Computed values

We ran HSE06 on Cd₂SSe in No. 160 and found that its theoretical bandgap energy is 1.7 eV.
When HfMoO₅ in No. 6 (-1.5% biaxial strain in the (001) plane) is calculated with GGA-PBEsol, the maximum distance from O to its first-shell neighbors is 2.121 Å and the ε_⊥ (normal to the (001) plane) is 0.833 %.
We ran GGA-PBE on Fe13Mn3 in P4/mmm and found that its net spin moment is 1.9 μ_B/atom.
We ran LDA (VWN) on TiCoNi2Al2 in P3m1 (+3% biaxial strain in the (0001) plane) and found that its DOS within ~0.2 eV of E_F is 0.846 states/eV per atom.
When Ge2SbGaTe5 in P3m1 is calculated with LDA, the ΔE_f is -0.1 eV atom⁻¹.
When InAl₃O₆ in No. 8 is calculated with MACE-MPA-0 (machine-learned potential), the atomic volume is 11 Å3/atom.
We ran GGA-PBE on YHF in No. 216 (at 12 GPa) (remark: without LO-TO splitting) and found that its maximum zone-center phonon frequency (no LO-TO splitting) is 1053 cm-1.
When Ta4WVC6 in P3m1 is calculated with PET-OMAD-S (machine-learned potential), the minimum optical phonon frequency ω_min at the Γ point (imaginary modes negative) is 66.29 cm-1.
When La2FeAlO6 in R-3 (+2.4% uniaxial strain along [1-100], other dimensions held) is calculated with PET-OMat-S (machine-learned potential), the energy difference ΔE with respect to the unstrained lattice is 0.640 meV/atom and the longitudinal stress in uniaxial tension (+) or compression (−) is 2.848 GPa.
When Hf₂TiC₂N in No. 156 is calculated with PET-MAD-S 1.6 (machine-learned potential), the single-crystal elastic constant C44 is 185.6 GPa, the ν (Hill average) is 0.203, the isotropic aggregate V_P is 6.603 km s⁻¹, the S-wave velocity of the polycrystalline material is 4.031 km s⁻¹ and the Debye temperature derived from elastic moduli is 587.2 K.
When In2BSb3 in P-3m1 (+1% biaxial strain in the (11-20) plane) is calculated with PET-OMAD-S (machine-learned potential), the energy difference ΔE with respect to the unstrained lattice is 1.079 meV/atom and the avg. in-plane stress (+ = tension) is 0.737 GPa.
We ran TPSS on LiFeP in No. 129 (+3% uniaxial strain along [110]) and found that its DOS within ~0.2 eV of E_F is 0.495 states/eV per atom.
We ran rigid-ion Morse (force field) on ilmenite-type MgSiO₃ and found that its bulk elastic modulus is 190 GPa. Experiment gives MgSiO3 (R-3) a bulk modulus of 212 GPa (ilmenite, 300 K).
When Sn7C3Ge4 in R3m is calculated with PET-MAD-S 1.6 (machine-learned potential), the bulk elastic modulus is 67 GPa.
When TlGaSeTe in No. 156 is calculated with PET-OMat-S (machine-learned potential) (remark: doubtful: it includes the strain energy of another functional's geometry), the ΔE_f is -0.2 eV atom⁻¹.
We ran LDA on h-BN in No. 194 (-1% biaxial strain in the (0001) plane) and found that its energy difference ΔE with respect to the unstrained lattice is 6.333 meV/atom and its avg. in-plane stress (+ = tension) is -11.88 GPa.
We ran r²SCAN on LaPtSb in No. 216 and found that its atomic volume is 27 Å3/atom.
We ran GGA-PBE on FeNi₄S₈ in No. 166 (remark: doubtful) and found that its theoretical bandgap energy is 0.0 eV.
We ran r²SCAN on Sr₂HfSnO₆ in No. 87 (-3% uniaxial strain along [110]) (remark: doubtful) and found that its m_e* is 0.40 mₑ.
When Ca2TiPbO6 in P4/mmm is calculated with SevenNet-0 (machine-learned potential) (remark: without LO-TO splitting), the maximum zone-center phonon frequency (no LO-TO splitting) is 795 cm-1.
We ran GGA-PBEsol on InGaSe₂ in No. 123 and found that its a is 3.973 Å, its lattice constant c is 5.663 Å, its density is 6.363 g/cc, its average nearest-neighbor distance is 2.809 Å, its d_min(Se–first shell) is 2.809 Å and its maximum distance from Se to its first-shell neighbors is 2.831 Å.
When KTiAsCl2 in P-6m2 is calculated with GW (G0W0@PBE), the theoretical E_g^dir is 1.370 eV.
When ZrO2 in P42/nmc (+3% shear strain between [001] and [100]) is calculated with HSE06@PBE, the theoretical bandgap energy is 6.1 eV. As measured, unstrained ZrO2 (tetragonal, P42/nmc) has a band gap of 5.8 eV.
When Ti₄Si₃Ge in No. 10 (+0.5% biaxial strain in the (001) plane) is calculated with GGA-PBE, the DOS within ~0.2 eV of E_F is 0.544 states/eV per atom, the energy difference ΔE with respect to the unstrained lattice is 0.164 meV/atom and the avg. in-plane stress (+ = tension) is 0.791 GPa.
We ran GGA-PBE on 3C-SiC in F-43m (+2% biaxial strain in the (111) plane) and found that its energy difference ΔE with respect to the unstrained lattice is 14.04 meV/atom and its avg. in-plane stress (+ = tension) is 10.54 GPa.
When LiBSiO₄ in No. 82 is calculated with SevenNet-0 (machine-learned potential), the ΔE_f is -2.6 eV atom⁻¹.
When In₃Sb₂As in No. 156 (+2.25% shear strain between [0001] and [11-20]) is calculated with GGA-PBE, the theoretical bandgap energy is 0.0 eV.
When La3Pb in Pm-3m is calculated with PET-OMat-S (machine-learned potential) (remark: without LO-TO splitting), the maximum zone-center phonon frequency (no LO-TO splitting) is 96 cm-1.
We ran HSE06 on a nanosheet of GeSb₂Se₄ and found that its theoretical E_g^dir is 0.641 eV.
We ran vdW-DF-cx on hcp Pd in No. 194 (at 6 GPa) and found that its DOS within ~0.2 eV of E_F is 2.206 states/eV per atom and its avg. Fermi velocity v_F is 2.355 10⁵ m/s.
When ScTaO4 in I41md is calculated with r²SCAN (remark: doubtful: it includes the strain energy of another functional's geometry), the ΔE_f is -3.5 eV atom⁻¹.
When Fe2IrPd in P4/mmm (+0.8% biaxial strain in the (001) plane) is calculated with GGA-PBE, the net spin moment is 0.0 μ_B/atom.